DFT results

Within SevenNet-l3i5 (machine-learned potential), CrMoV₂N₄ (P6̄m2) is found to have a heat of formation of -0.79 eV atom⁻¹. Within GGA-PBEsol, CuGeF₆ (P3̄) (remark: doubtful) is found to have an atomic volume of 12.6 Å^3/atom. Within GGA-PBEsol, Bi2RuTiO6 (C2/m) (at 8 GPa) is found to have an atomic volume of 11.7 Å^3/atom. Within MN12-L, MgWN2 (P63/mmc) (-1% biaxial strain in the (0001) plane) is found to have a hole conductivity effective mass (directional harmonic mean) of 0.375 m_0. AlCoRuMo (Pmmm) was studied in PET-OMat-S (machine-learned potential), where its bulk modulus B equals 211 GPa. Ba7In3O2 (Cmmm) was studied in SCAN+rVV10, where its calculated band gap equals 0.00 eV. Ti₂HfN₃ (C2/m) was studied in r²SCAN, where its DOS within ~0.4 eV of EF equals 0.385 states/eV per atom. Within r²SCAN, Ti₇As (I4/mmm) is found to have a DOS within ~0.2 eV of EF of 1.197 states/eV per atom. Sn₂Mn₂La (I4/mmm) was studied in SCAN+rVV10, where its DOS within ~0.2 eV of EF equals 0.590 states/eV per atom and its max. atomic spin moment ms equals 3.801 μ_B. Within SG4, Zn₂Au₃Cu₃Ba₈ (Fmm2) (Fmm2 order with 25% unlike pairs) (remark: doubtful: it includes the strain energy of another functional's geometry) is found to have an energy relative to the Fmm2 ordering with 100% unlike pairs of -1.919 meV/atom. Within GGA-PBEsol, Ga₂S₃ (gallium sesquisulfide) (I4₁md) (+1% uniaxial strain along [001]) is found to have a calculated band gap of 2.41 eV. In the lab, unstrained Ga2S3 (Cc) shows a band gap of 2.8 eV. Within HSE12s, ordered Sr₁.₅Ca₁.₅Sn₅ (C2) is found to have a calculated band gap of 0.00 eV.